First-principles data

According to r2SCAN-D4//ωB97X-D3(BJ), the gas-phase dissociative ionization e⁻ + SiCl2(NCMe) → SiCl(NCMe)⁺ + Cl + 2 e⁻ (NCMe: acetonitrile) (remark: not checked against measurements) has a reaction threshold energy from thermochemistry at 0 K of 10.24 eV. According to PBE0-D3(BJ)//ωB97X-D3(BJ), ion-pair production in the gas phase (e + GeCl2Br2 → GeCl2Br⁺ + Br⁻ + e) (remark: not checked against measurements) has a reaction threshold energy from thermochemistry at 0 K of 8.23 eV. At the r2SCAN + Boltzmann transport with a constant mean free path level, Heusler Ni2HfSn (r2SCAN structure) (remark: this method missed its lab check) shows a normal Hall coefficient at 295 K (low field, negative for n-type conduction) of 3.19 ×10⁻¹⁰ m³/C. According to ωB97M-V/SMD//B3LYP-D4, the third transition state in the aqueous cleavage of the Ge-Ge bond of GeH(GeH3)F-GeH3 (a cluster model of germanium) by F⁻ (3 further explicit waters, etchant at 1 mol/L, associative path; at this point: H transfer) has a partial charge on the central Ge from IAO population analysis of 1.11 e and a net atomic charge of the leaving Ge from IAO population analysis of -0.23 e. According to scalar-relativistic LDA, an isolated pair of neutral Fe and Ni atoms (lowest electronic state found, relative to the separate atoms) (remark: not checked against measurements) has an interaction energy at a separation of 2 Å of -3.842 eV. According to ωB97M-V/C-PCM//B3LYP-D4 with no outer waters, the aqueous equilibrium [Ag(CN)2]⁻ + CN⁻ ⇌ [Ag(CN)3]²⁻ (ligand, in any protonation state: cyanide) (remark: the same calculation in ωB97M-V/SMD missed its lab check) has a common logarithm of the equilibrium binding constant at 25 °C of 0.7. At the PBE0-D3(BJ) level, gaseous [LuBr3]2 shows a molecular dipole of 0.02 D, a HOMO energy level of -8.57 eV, a computed H-L gap of 5.74 eV, an E_ZPE of 12.2 kJ/mol, a standard molar entropy at 298 K of 569 J/(mol K) and a harmonic vibrational frequency of the most intense IR band of 253 cm^-1. According to DFT-HSE06, the Mo_i defect in bixbyite In2O3 (remark: a lower state may be missing; this method missed its lab check on levels) has an E_ZPL (hole capture, initial charge +3) of 1.45 eV, a relaxation energy E_rel (hole capture, initial charge +3) of 1.23 eV, a mean phonon energy of the q → q + 1 hole-capture transition with q = +3 of 59 meV, a lower bound on the Huang–Rhys factor S for hole capture in charge state +3 of 20.6 and a classical nonradiative hole-trapping barrier (defect charge +3 before capture) of 0.01 eV.